compound	symmetry	case	functional	remark	result
rutile CrO<sub>2</sub>	#136	-	LDA	-	DOS within ~0.2 eV of E<sub>F</sub> 0.256 states/eV per atom; spin polarization around the Fermi energy 99.13 %; maximum site-projected spin moment 1.947 μ_B
tetragonal TaNi<sub>2</sub>	#139	(001)-oriented surface, thickness t = 3.9 Å	PBEsol	-	DOS within ~0.2 eV of E<sub>F</sub> 1.274 states/eV per atom
L10 PtMn	-	(110)-oriented surface, thickness t = 10.1 Å	PBEsol	not the ground state	DOS within ~0.2 eV of E<sub>F</sub> 0.696 states/eV per atom; spin polarization around the Fermi energy -20.40 %; maximum site-projected spin moment 3.917 μ_B
cubic Nb	#229	(110)-oriented surface, thickness t = 7.0 Å	PBE	-	DOS within ~0.2 eV of E<sub>F</sub> 1.375 states/eV per atom